With r2SCAN meta-GGA, we obtain for TaRuO4 in Cmmm, #65 (remark: the magnetic order is undecided) a maximum local moment m_max of 0.67 μB, a saturation magnetisation μ_0M_s of 0.18 T, an abs((N_↑ − N_↓)/(N_↑ + N_↓)) at EF of 80 % and an energy of the lowest non-ferromagnetic order relative to the ferromagnetic state of 1 meV per magnetic atom.
With r2SCAN meta-GGA, we obtain for half-Heusler CoMnSb in F-43m, #216 a maximum local moment m_max of 3.68 μB, a saturation magnetisation μ_0M_s of 0.73 T, an abs((N_↑ − N_↓)/(N_↑ + N_↓)) at EF of 68 % and an energy of the lowest non-ferromagnetic order relative to the ferromagnetic state of 9.3 meV per magnetic atom. Experimentally, it has a saturation moment per atom of 1.33 μB (C1b).